Within r2SCAN+rVV10, the (110) face of Tl2Mg3Cl8 (space group C2/m) is found to have a surface energy γ of 0.25 J/m^2.

Within r2SCAN, the (110) face of ordered AgMg1.875Hg0.125GaTe4 (space group I-4) is found to have a surface energy γ of 0.32 J/m^2.

Within r2SCAN+rVV10, Y5Si3 (space group P63/mcm) is found to have an average formation energy E_f for a vacancy set of 1.93 eV.

The (110) face of Na2CuP (space group Cmcm) was studied in r2SCAN+rVV10, where its surface energy γ equals 0.63 J/m^2.

The (10-1) face of Ca3Ga3N5 (space group P-1) was studied in LDA, where its surface energy γ equals 1.10 J/m^2.

BaNi2Sn2 (space group P4/nmm) was studied in r2SCAN+rVV10, where its V/N equals 21.8 Å³/atom.

The (10-11) face of Ho2Mn2Co15 (space group R-3m) was studied in RPBE, where its H adsorption energy (RPBE) equals -0.13 eV, its S adsorption energy (RPBE) equals -1.945 eV and its RPBE adsorption energy difference E_ads(H) − E_ads(S) equals 1.82 eV.

CaAlSiH (space group P3m1) was studied in HSE06, where its theoretical direct band gap equals 1.69 eV.